We ran DFT-PBEsol on LaCe2In2 [Imm2, #44] (remark: doubtful: the cell and its end members may not have kept one structure) and found that its ΔH_mix relative to La3In2 (Immm) and Ce3In2 (Immm) is 6.444 meV atom⁻¹.